{"formula": "ordered Sn0.1Si0.4Ge0.5", "sg": "I-4m2", "case": "-1.2% biaxial strain in the (001) plane", "xc": "GFN1-xTB (tight binding)", "strain energy per atom [meV atom⁻¹]": 2.309, "average in-plane stress (σ_xx + σ_yy)/2 (tensile > 0) [GPa]": -1.297}
{"formula": "PtPdCo2Si4", "sg": "Pm", "case": "-3% uniaxial strain along [010]", "xc": "optB88-vdW", "remark": "doubtful: it includes the strain energy of another functional's geometry", "strain energy per atom [meV atom⁻¹]": 6.208}
{"formula": "BaCaTi2O6", "sg": "Amm2", "case": "-1% biaxial strain in the (001) plane", "xc": "rigid-ion Morse (force field)", "remark": "doubtful", "strain energy per atom [meV atom⁻¹]": 2.726, "average in-plane stress (σ_xx + σ_yy)/2 (tensile > 0) [GPa]": -3.661}
{"formula": "ordered Cd0.2Zn0.8Te", "sg": "I-4m2", "case": "+1.5% biaxial strain in the (001) plane", "xc": "DFT (LDA)", "strain energy per atom [meV atom⁻¹]": 2.324, "average in-plane stress (σ_xx + σ_yy)/2 (tensile > 0) [GPa]": 0.841}
{"formula": "In3GaPAs3", "sg": "R3m", "case": "-3% uniaxial strain along [11-20]", "xc": "DFT-PBEsol", "strain energy per atom [meV atom⁻¹]": 6.097, "longitudinal stress in uniaxial tension (+) or compression (−) [GPa]": -2.448}
{"formula": "indium(II) telluride", "sg": "P6_3/mmc", "case": "-2.4% biaxial strain in the (0001) plane", "xc": "PET-MAD-S 1.6+D3(BJ) (machine-learned potential)", "strain energy per atom [meV atom⁻¹]": 9.239, "average in-plane stress (σ_xx + σ_yy)/2 (tensile > 0) [GPa]": -1.814}
{"formula": "SnSi5Ge6", "sg": "Pmm2", "case": "-0.75% uniaxial strain along [010]", "xc": "SevenNet-0 (machine-learned potential)", "strain energy per atom [meV atom⁻¹]": 0.277, "longitudinal stress in uniaxial tension (+) or compression (−) [GPa]": -0.521}
{"formula": "B20 manganese silicide", "case": "+1.6% uniaxial strain along [111], other dimensions held", "xc": "PET-OMat-S (machine-learned potential)", "strain energy per atom [meV atom⁻¹]": 2.895, "longitudinal stress in uniaxial tension (+) or compression (−) [GPa]": 4.951}
{"formula": "wurtzite-stannite MgCu2SiSe4", "case": "-4.5% uniaxial strain along [100], other dimensions held", "xc": "PET-OMat-S (machine-learned potential)", "strain energy per atom [meV atom⁻¹]": 13.85, "longitudinal stress in uniaxial tension (+) or compression (−) [GPa]": -4.476}
{"formula": "HfNi2Si2", "sg": "I4/mmm", "case": "+2% uniaxial strain along [001]", "xc": "MACE-MPA-0 (machine-learned potential)", "strain energy per atom [meV atom⁻¹]": 2.595, "longitudinal stress in uniaxial tension (+) or compression (−) [GPa]": 3.027}
{"formula": "sinoite (disilicon dinitride oxide)", "case": "+1.5% biaxial strain in the (010) plane", "xc": "PET-OMat-S+D3(BJ) (machine-learned potential)", "strain energy per atom [meV atom⁻¹]": 5.126, "average in-plane stress (σ_xx + σ_yy)/2 (tensile > 0) [GPa]": 4.705}
{"formula": "In6P4SbAs", "sg": "C2", "case": "+5.4% shear strain between [100] and [010]", "xc": "DFT-PBE", "strain energy per atom [meV atom⁻¹]": 8.941, "shear stress [GPa]": 1.906}